Simulation summary

the Boltzmann equation for a metal (r²SCAN, scaled by Ziman's formula, with PBEsol's spin-orbit correction) predicts that ThB2C (Cmmm) (spin-orbit: if heavy) has a phonon-limited resistivity at 77 K from the Ziman formula (r2SCAN, including any spin-orbit correction) of 1.18 μΩ·cm.
the Boltzmann equation for a metal (r²SCAN, scaled by Ziman's formula, with PBEsol's spin-orbit correction) gives LuHf<sub>2</sub>B<sub>2</sub>N<sub>2</sub> (R-3m) (spin-orbit: if heavy) a phonon-limited resistivity at 77 K from the Ziman formula (r2SCAN, including any spin-orbit correction) of 1.02 μΩ·cm.
the Boltzmann equation for a metal (r²SCAN, scaled by Ziman's formula, with PBEsol's spin-orbit correction) gives Sc<sub>3</sub>Pd<sub>2</sub>Au<sub>4</sub> (I4/mmm) (spin-orbit: if heavy) a phonon-limited resistivity at 77 K from the Ziman formula (r2SCAN, including any spin-orbit correction) of 3.17 μΩ·cm.
the Boltzmann equation for a metal (r²SCAN, scaled by Ziman's formula, with PBEsol's spin-orbit correction) predicts that TaVMo<sub>2</sub> (Fm-3m) (spin-orbit: if heavy) has a phonon-limited resistivity at 77 K from the Ziman formula (r2SCAN, including any spin-orbit correction) of 0.73 μΩ·cm.
the Boltzmann equation for a metal (r²SCAN, scaled by Ziman's formula, with PBEsol's spin-orbit correction) predicts that YSn2 (Cmcm) (spin-orbit: if heavy) has a phonon-limited resistivity at 77 K from the Ziman formula (r2SCAN, including any spin-orbit correction) of 4.41 μΩ·cm.
the Boltzmann equation for a metal (r²SCAN, scaled by Ziman's formula, with PBEsol's spin-orbit correction) predicts that ScHfB<sub>4</sub> (P6/mmm) (spin-orbit: if heavy) has a phonon-limited resistivity at 77 K from the Ziman formula (r2SCAN, including any spin-orbit correction) of 0.48 μΩ·cm.
the Boltzmann equation for a metal (r²SCAN, scaled by Ziman's formula, with PBEsol's spin-orbit correction) gives Ta<sub>5</sub>W<sub>4</sub>B<sub>2</sub> (Cmmm) a phonon-limited resistivity at 77 K from the Ziman formula (r2SCAN, including any spin-orbit correction) of 1.17 μΩ·cm.
the Boltzmann equation for a metal (r²SCAN, scaled by Ziman's formula, with PBEsol's spin-orbit correction) predicts that LaTe (P63/mmc) (spin-orbit: if heavy) has a phonon-limited resistivity at 77 K from the Ziman formula (r2SCAN, including any spin-orbit correction) of 8.80 μΩ·cm.